With r²SCAN+rVV10, we obtain for the reaction [C5H5N]* + Ru(chd)(CO)3 → [C5H5N]Ru(chd)(CO)2* + CO (Ru(chd)(CO)3 = tricarbonyl(1,3-cyclohexadiene)ruthenium) at a full inhibitor layer of pyridine (bound by pyridine → pyridine*; 2.5 per nm²) on bare (0001) face of ruthenium (1.57 nm² cell) (remark: not checked against measurements) a ΔE‡ relative to the separated reactants of 0.89 eV, an activation energy E$_{a}$ referenced to the adsorbed state of 1.61 eV, a reaction energy from the separated reactants to the adsorbed products of 0.54 eV and a reaction energy to the fully separated products, referenced to the separated reactants of 0.63 eV.
With r²SCAN+rVV10, we obtain for the reaction [C5H13O2Si]* + Mo(PhEt)2 → [C5H13O2Si]Mo(PhEt)* + PhEt (Mo(PhEt)2 = bis(ethylbenzene)molybdenum) at a full inhibitor layer of trimethoxy(propyl)silane (bound by Si(nPr)(OMe)3 + H* → SiC5H13O2* + CH4O; 2.8 per nm²), less one molecule per cell, on amorphous SiO$_{2}$ with 4.1×10¹⁴ OH/cm² (1.45 nm² cell) (remark: not checked against measurements; from a constrained structure, not a true saddle; one patch of a glass that a learned potential made; the constraint may raise the top; the slab has a lower form) a ΔE‡ relative to the separated reactants of 1.85 eV and an activation energy E$_{a}$ referenced to the adsorbed state of 2.77 eV.
With r²SCAN+rVV10, we obtain for the reaction Mo(NtBu)2(NMe2)2 → Mo(NtBu)(NMe2)2* + NtBu* (Mo(NtBu)2(NMe2)2 = bis(tert-butylimido)bis(dimethylamido)molybdenum) at a full inhibitor layer of aniline (bound by aniline → C6H6N* + ½ H2; 2.6 per nm²), less one molecule per cell, on bare (110) face of molybdenum (1.54 nm² cell) (remark: not checked against measurements) a ΔE‡ relative to the separated reactants of 0.46 eV, an activation energy E$_{a}$ referenced to the adsorbed state of 1.61 eV, an E$_{TS}$(inhibited) − E$_{TS}$(uninhibited), each at its best site of 5.29 eV and a reaction energy from the separated reactants to the adsorbed products of 0.36 eV.
With r²SCAN+rVV10, we obtain for the reaction [C2H5S]* + Hf(NMe2)4 → NMe2* + [C2H5S]Hf(NMe2)3 (Hf(NMe2)4 = tetrakis(dimethylamido)hafnium) at a full inhibitor layer of ethanethiol (bound by EtSH → C2H5S* + ½ H2; 6.1 per nm²) on bare (111) face of copper (1.48 nm² cell) (remark: not checked against measurements; a higher saddle may lie on the way; a surface atom is drawn up, over an unknown barrier; an inhibitor lifts off the surface, over an unknown barrier; from a constrained structure, not a true saddle; includes a rearrangement of the surface; the top may be a constrained point on the way into the layer) a ΔE‡ relative to the separated reactants of 2.50 eV.
Calculations on the reaction [C4H11O3P]* + Ru(tmm)(CO)3 → [C4H11O3P]Ru(tmm)(CO)2* + CO (Ru(tmm)(CO)3 = tricarbonyl(trimethylenemethane)ruthenium) at a full inhibitor layer of butylphosphonic acid (bound by BuPO3H2 + OH* → PC4H10O3* + H2O; 4.5 per nm²) on hydroxylated m-ZrO$_{2}$($\bar{1}$11) slab carrying 4.5 bridging OH per nm² (1.33 nm² cell) with r²SCAN+rVV10 (remark: not checked against measurements; an unconfirmed saddle; the reference layer relaxed to a lower form) yield a ΔE‡ relative to the separated reactants of 1.51 eV and an activation energy E$_{a}$ referenced to the adsorbed state of 2.12 eV.
With HSE06-D3(BJ)//r²SCAN+rVV10, we obtain for the reaction HfCl4 → HfCl3* + Cl* at a full inhibitor layer of ethanethiol (bound by EtSH + OH* → C2H5S* + H2O; 3.3 per nm²) on amorphous HfO$_{2}$ with 6.7×10¹⁴ OH/cm² (1.19 nm² cell) (remark: not checked against measurements; one patch of a glass that a learned potential made; the top may be a constrained point on the way into the layer) a ΔE‡ relative to the separated reactants of -0.53 eV and an E$_{TS}$(inhibited) − E$_{TS}$(uninhibited), each at its best site of 1.84 eV.
With rev-vdW-DF2//r²SCAN+rVV10, we obtain for the reaction [C2F3O2]* + MoCl5 → Cl* + [C2F3O2]MoCl4 at a full inhibitor layer of CF3COOH (bound by CF3COOH + NH2* → C2O2F3* + NH3; 3.4 per nm²), less one molecule per cell, on a-Si$_{3}$N$_{4}$ with 4.3 NH$_{2}$/nm² and 4.3 NH/nm² (1.16 nm² cell) (remark: not checked against measurements; its edge-sharing tetrahedra may be unusually reactive; one patch of a glass that a learned potential made; the slab has a lower form) a ΔE‡ relative to the separated reactants of 1.42 eV, an activation energy E$_{a}$ referenced to the adsorbed state of 2.30 eV, a reaction energy from the separated reactants to the adsorbed products of -0.24 eV and a reaction energy to the fully separated products, referenced to the separated reactants of 0.19 eV.
Calculations on the reaction Mo(CO)6 → Mo(CO)5* + CO* at a full inhibitor layer of 1,3-dimethylimidazol-2-ylidene (bound by IMe → C5H7N2* + ½ H2; 3.4 per nm²) on bare (110) face of tungsten (1.48 nm² cell) with rev-vdW-DF2//r²SCAN+rVV10 (remark: not checked against measurements; other bonds change too; the top may be a constrained point on the way into the layer) yield a ΔE‡ relative to the separated reactants of -0.40 eV and an E$_{TS}$(inhibited) − E$_{TS}$(uninhibited), each at its best site of 4.44 eV.
Calculations on the reaction [C6H6N]* + Ru(tmm)(CO)3 → [C6H6N]Ru(tmm)(CO)2* + CO (Ru(tmm)(CO)3 = tricarbonyl(trimethylenemethane)ruthenium) at a full inhibitor layer of aniline (bound by aniline + OH* → C6H6N* + H2O; 2.7 per nm²) on amorphous TiO$_{2}$ with 4.1×10¹⁴ OH/cm² (1.46 nm² cell) with rev-vdW-DF2//r²SCAN+rVV10 (remark: not checked against measurements; an unconfirmed saddle; one patch of a glass that a learned potential made) yield a ΔE‡ relative to the separated reactants of 1.18 eV and an activation energy E$_{a}$ referenced to the adsorbed state of 1.98 eV.
With r²SCAN+rVV10, we obtain for the reaction Si-O + H2 → Si-H + H-O of one molecule with one Si-O bond in Si$_{30}$C$_{10}$O$_{55}$H$_{30}$ model of organosilicate glass (SiCOH) with a methyl-to-silicon ratio of 1:3 (at one 1.63 Å bond picked for a low transition state, with the attacked Si bonded to 4 O, and the leaving O to 2 Si at an angle of 126° to the bond) (remark: barely checked against measurements; the glass is a bond-switching model; probably about 0.2 eV too low, to judge by coupled cluster on molecules) a TS energy (relative to the isolated molecule and bare glass) of 2.16 eV and a ΔE‡ relative to the molecule's lowest minimum beside the bond of 2.26 eV.
Calculations on the reaction RuCp2 → C10H9Ru* + H* (by C-H scission, with the H going to the surface's N; RuCp2 = bis(cyclopentadienyl)ruthenium) at a full inhibitor layer of butanal (bound by butanal → C4H7O* + ½ H2; 5.6 per nm²), less one molecule per cell, on clean (100)-oriented TiN surface (1.78 nm² cell) with r²SCAN+rVV10 (remark: not checked against measurements; a spectator ligand has slipped on or left its metal; an unconfirmed saddle) yield a ΔE‡ relative to the separated reactants of 2.81 eV, an activation energy E$_{a}$ referenced to the adsorbed state of 3.46 eV and an E$_{TS}$(inhibited) − E$_{TS}$(uninhibited), each at its best site of 2.58 eV.
Calculations on the reaction O-H* + Ru(tmm)(CO)3 → O-Ru(CO)3(tmm·H)* (Ru(tmm)(CO)3 = tricarbonyl(trimethylenemethane)ruthenium) at a full inhibitor layer of acetylacetone (enol) (bound by Hacac + OH* → C5H7O2* + H2O; 3.1 per nm²) on amorphous Ta$_{2}$O$_{5}$ with 4.7×10¹⁴ OH/cm² (1.27 nm² cell) with HSE06-D3(BJ)//r²SCAN+rVV10 (remark: not checked against measurements; one patch of a glass that a learned potential made; the slab has a lower form) yield a ΔE‡ relative to the separated reactants of 1.23 eV, an activation energy E$_{a}$ referenced to the adsorbed state of 1.97 eV, an E$_{TS}$(inhibited) − E$_{TS}$(uninhibited), each at its best site of 1.10 eV and a reaction energy from the separated reactants to the adsorbed products of 0.08 eV.
Calculations on the reaction B-C + HF → B-F + H-C of one molecule with one B-C bond in amorphous Si$_{28}$B$_{24}$N$_{54}$C$_{8}$H$_{10}$ cell representing SiBCN with 8 at.% H (lowest found in a search over such bonds) with r²SCAN on r²SCAN+rVV10 geometries (remark: barely checked against measurements; the glass is a bond-switching model; this glass's gap and easiest reactions may be those of defects; probably about 0.2 eV too low, to judge by coupled cluster on molecules; the molecule may have easier ways to react) yield a TS energy (relative to the isolated molecule and bare glass) of 0.22 eV.
Calculations on the reaction O-H* + AlMe2(OiPr) → O-AlMe2* + iPrOH (AlMe2(OiPr) = isopropoxodimethylaluminium) at a full inhibitor layer of bis(dimethylamino)dimethylsilane (bound by SiMe2(NMe2)2 + H* → SiC4H12N* + C2H7N; 1.8 per nm²) on amorphous Al$_{2}$O$_{3}$ with 7.2×10¹⁴ OH/cm² (1.11 nm² cell) with optB88-vdW//r²SCAN+rVV10 (remark: not checked against measurements; one patch of a glass that a learned potential made; the slab has a lower form) yield a ΔE‡ relative to the separated reactants of -0.58 eV, an activation energy E$_{a}$ referenced to the adsorbed state of 1.40 eV, an E$_{TS}$(inhibited) − E$_{TS}$(uninhibited), each at its best site of 1.83 eV, a reaction energy from the separated reactants to the adsorbed products of -1.12 eV and a reaction energy to the fully separated products, referenced to the separated reactants of -0.57 eV.
Calculations on the reaction Hf(NMe2)4 → C8H23HfN4* + H* (by C-H scission; Hf(NMe2)4 = tetrakis(dimethylamido)hafnium) at a full inhibitor layer of aniline (bound by aniline → aniline*; 1.8 per nm²), less one molecule per cell, on bare (111) face of platinum (1.67 nm² cell) with optB88-vdW//r²SCAN+rVV10 (remark: not checked against measurements) yield a ΔE‡ relative to the separated reactants of -1.22 eV, an activation energy E$_{a}$ referenced to the adsorbed state of 0.95 eV, an E$_{TS}$(inhibited) − E$_{TS}$(uninhibited), each at its best site of 1.69 eV and a reaction energy from the separated reactants to the adsorbed products of -1.80 eV.